First-principles data

Within PBE, ordered ScIn0.5Ga0.5O3 (R3, no. 146) (remark: doubtful: it includes the strain energy of another functional's geometry) is found to have a formation energy per atom of -2.61 eV atom⁻¹.